compound & space group & system & theory & remark & result \\
\hline
HfTi3Al2C2 & P3m1 & Zr substituting for Ti (site 3 of 3), 1 in 12 & MS1 & - & ΔE$_{sub}$ 0.2 eV \\
Ti$_7$Nb$_3$ & - & (100) thin film, about 13 Å thick (on the ordered crystal's own axes), with Zr for the outermost Ti & HISS & - & electron work function 3.5 eV \\
Ta$_6$Nb & - & (100) thin film, about 10 Å thick ({210} on the underlying cubic axes) & r2SCAN+D3(BJ)-ATM & - & D(E) averaged from about 0.2 eV below to about 0.2 eV above E$_F$ 1.222 states/eV per atom \\
Fe$_4$CoPdNi$_2$ & No. 107 & - & PET-OMat-S (machine-learned potential) & without LO-TO splitting & highest optical phonon frequency at Γ 268 1/cm \\
AgCu$_3$ & No. 123 & - & DFT-HSE06 & doubtful & Fermi-surface average of v$_F$ 12.88 10⁵ m/s \\
Au$_3$Ag$_2$ & No. 139 & (110) surface, 4.0 Å film & DFT-r2SCAN & - & average distance from each atom to its closest neighbor 2.861 angstrom; film thickness measured between the outermost atomic centers 2.049 angstrom; closest atom–atom distance 2.836 angstrom \\
Rb$_4$SSe & No. 123 & - & r2SCAN+rVV10 & - & calculated widest DOS gap near the Fermi level E$_F$ 2.176 eV; calculated energy gap between occupied and unoccupied states 2.176 eV \\
BaSrSbI & No. 160 & (11$\bar{2}$0) surface, 4.9 Å film & DFT (LDA) & - & valence band maximum below the vacuum level 3.4 eV \\
In$_6$GaBi$_2$ & - & (001) thin film, about 8 Å thick (on the ordered crystal's own axes), with Hg for the outermost In & BLYP & doubtful & D(E) averaged from about 0.2 eV below to about 0.2 eV above E$_F$ 0.498 states/eV per atom \\
Pt2AgGa2 & P4/mbm & - & DFT-HSE06 & - & calculated bandgap 0.0 eV \\
Sr$_2$NbN$_3$ & No. 15 & Hf$_\text{Nb}$, 1 in 4 & DFT-r2SCAN & - & ΔE$_{sub}$ 1.3 eV \\
Co$_4$PdAl$_5$ & No. 123 & - & DFT-PBEsol & - & V/N 12 Å3/atom \\
Ca$_2$TiPt$_3$Si$_4$ & No. 21 & Cu$_\text{Pt}$ (4-fold site), 1 in 9 & DFT-PBEsol & - & D(E) averaged from about 0.4 eV below to about 0.4 eV above E$_F$ 0.462 states/eV per atom \\
Ba3Ta2TiO9 & P-3m1 & - & TM & - & D(E) averaged from about 0.4 eV below to about 0.4 eV above E$_F$ 0.251 states/eV per atom \\
Ba8ZnHg3O12 & P1 & - & DFT-HSE06 & - & formation enthalpy -2.0 eV atom⁻¹ \\
B$_7$N$_4$P$_3$ & No. 8 & - & DFT-r2SCAN & doubtful & directional harmonic mean hole mass ⟨1/m$_h$*⟩⁻¹ 0.489 m_0 \\
TaIr & No. 51 & W$_\text{Ir}$ (site 1 of 2), 1 in 12 & DFT-r2SCAN & - & ΔE$_{sub}$ 1.9 eV \\
Y$_6$Si$_2$SbTe$_3$ & No. 2 & Sb$_\text{Te}^{×}$ (site 1 of 2), 36-atom cell, from the pure elements & PET-OMAD-S (machine-learned potential) & - & E$_{form}$ 0.8 eV \\
ZnIn$_2$Se$_4$ & No. 111 & - & vdW-DF-C09 & - & G$_{Hill}$ 20.06 GPa; Hill-averaged Young's modulus 52.17 GPa; elastic stiffness coefficient c$_{11}$ 58.73 GPa; elastic stiffness coefficient c$_{12}$ 35.21 GPa; elastic stiffness coefficient c$_{13}$ 36.12 GPa; elastic stiffness coefficient c$_{33}$ 59.08 GPa \\
Co$_3$Cu & No. 123 & (110) surface, 3.5 Å film & PBEsol+SOC & - & net spin moment 1.3 Bohr magnetons per atom \\
Y$_6$RuSb$_2$ & No. 189 & (10$\bar{1}$0) surface, 21.1 Å film & HSE12s & - & D(E) averaged from about 0.2 eV below to about 0.2 eV above E$_F$ 0.753 states/eV per atom \\
ZrNbO$_4$ & No. 12 & (001) surface, 12.8 Å film & HISS & doubtful: a missing or small moment may come from starting with too little spin, or none & calculated bandgap 0.0 eV \\
Sn$_3$GeC$_4$ & No. 8 & - & DFT-r2SCAN & - & volumetric mass density 4.689 g/cc; average distance from each atom to its closest neighbor 1.738 angstrom; a-axis length 9.040 angstrom; unit cell dimension b 7.055 angstrom; c-axis lattice parameter 5.765 angstrom; conventional unit cell angle β 113.3 degrees \\
Pt$_2$S$_2$SeTe & No. 11 & Cl$_\text{S}$ (site 1 of 2), 1 in 8 & HSE06+D3(BJ) & doubtful: it includes the strain energy of another functional's geometry & ΔE$_{sub}$ 0.7 eV \\